ordered Ta<sub>0.25</sub>Nb<sub>0.75</sub>W<sub>0.5</sub>Mo<sub>0.5</sub> in I4mm was studied in LDA (remark: doubtful: it includes the strain energy of another functional's geometry), where its energy of mixing from Ta2WMo and Nb2WMo in the P4/mmm structure equals -0.482 meV/atom.

TaNbWMo in I4/mmm was studied in LDA (remark: doubtful: it includes the strain energy of another functional's geometry), where its energy of mixing from Ta2WMo and Nb2WMo in the P4/mmm structure equals -0.088 meV/atom.